First-principles data

* tetragonal Cs₂NbO₃F (I4mm, tetragonal), cell parameters taken from Rb₂NbO₃F: BLYP (remark: doubtful) average electron effective mass 0.45 m0
* AlAsSiS (P3m1), +0.5% biaxial strain in the (0001) plane: rMGGAC average electron effective mass 0.60 m0
* tetragonal Ba₃SnHf₂O₉ (barium tin hafnium oxide) (P4/mmm, tetragonal), pressure: 1.5 GPa: DFT (r2SCAN) average electron effective mass 0.45 m0
* tetragonal Na₂SrSnSe₄ (sodium strontium tin selenide) (I4̄2m, tetragonal): rMS-RPBEl average electron effective mass 0.31 m0
* orthorhombic Li₂Si₃O₇ (Pbcm, orthorhombic): DFT-PBEsol average electron effective mass 0.55 m0
* tetragonal ordered Ba₀.₂₅Ca₀.₇₅S (P4/mmm, tetragonal): DFT (r2SCAN) average electron effective mass 0.45 m0
* monoclinic ordered SnSe₀.₅Te₀.₅ (Cm, monoclinic): MS0 average electron effective mass 0.17 m0
* La2AgAuO4 (P-1): DFT (r2SCAN) average electron effective mass 0.62 m0
* monoclinic Ga₂Al₄P₅As (Cm, monoclinic): DFT (LDA) (remark: doubtful) average electron effective mass 0.33 m0
* monoclinic NiPS₃ (C2/m, monoclinic), +3% strain along [100], no Poisson relaxation: r2SCAN+rVV10 average electron effective mass 1.83 m0
* monoclinic C₅FeO₅ (C2/c, monoclinic): HLE17 average electron effective mass 5.55 m0
* LuGaCl6 (C2): r2SCAN+D3(BJ) average electron effective mass 1.06 m0
* orthorhombic CaCdZnSe₃ (calcium cadmium zinc selenide) (Imm2, orthorhombic): DFT-PBEsol average electron effective mass 0.15 m0
* Ga3Se2S (P3m1), -0.75% biaxial strain in the (0001) plane: PBEsol+D3(BJ) average electron effective mass 0.42 m0
* monoclinic Ba₂Sr₂SnGeS₈ (Pm, monoclinic): DFT (r2SCAN) (remark: doubtful: two programs disagree under PBEsol) average electron effective mass 0.64 m0
* triclinic C₁₂H₁₀I₂CdN₂O₄ (P1̄, triclinic): rVV10 (remark: doubtful) average electron effective mass 4.23 m0